compound & system & method & remark & domain wall energy [mJ/m²] \\
\hline
180° domain wall on the (010) plane of Pca2_1 Hf$_{0.806}$Ce$_{0.194}$O$_2$ & same tetragonal pattern on both sides, polar layers in registry, one random alloy configuration, 216-site supercell & r2SCAN+rVV10 & not checked against measurements; a layer may have turned towards the monoclinic phase; the walls aren't all flat & 186 \\
the 180° domain wall on (010) in polar orthorhombic (Pca21) Hf0.889Y0.056Nb0.056O2 & with the tetragonal pattern kept and the polar layers in register, one random arrangement of 216 sites & PBEsol on r2SCAN+rVV10 geometries & not checked against measurements; a lower form on the path isn't counted & 330 \\